Computed values

Formula & Case & Theory & Remark & Energy of the heaped or upright form less the flat-lying form [eV] \\
\hline
4-atom Zn nanocluster on a single-layer 1T-HfS$_{2}$ nanosheet & prior to any reaction with the substrate & r2SCAN+rVV10 & this method missed its lab check & 0.49 \\
Ta_2 cluster on α-cristobalite SiO$_{2}$(101) (2.4 OSiMe3/nm², 2.4 OH/nm²) & prior to any reaction with the substrate & r2SCAN+rVV10 & this method missed its lab check; may include a change of the surface itself; an atom lies within the surface; rests on an intact structure that is metastable against reacting with the surface; the flat form isn't level & 0.89 \\